formula, space group, theory, result
Hf2TiNi3PdAs4, Pm, r2SCAN meta-GGA, Fermi-level DOS projected onto Hf 5d orbitals (per eV per Hf atom) 0.14; Fermi-level DOS projected onto Ti 3d orbitals (per eV per Ti atom) 0.27; Fermi-level DOS projected onto Ni 3d orbitals (per eV per Ni atom) 0.12; Fermi-level DOS projected onto Pd 4d orbitals (per eV per Pd atom) 0.055; Fermi-level DOS projected onto As 4s orbitals (per eV per As atom) 0.003; Fermi-level DOS projected onto As 4p orbitals (per eV per As atom) 0.053
AgTe3, I4/mmm, r2SCAN+rVV10, Fermi-level DOS projected onto Ag 4d orbitals (per eV per Ag atom) 0.11; Fermi-level DOS projected onto Te 5s orbitals (per eV per Te atom) 0.017; Fermi-level DOS projected onto Te 5p orbitals (per eV per Te atom) 0.46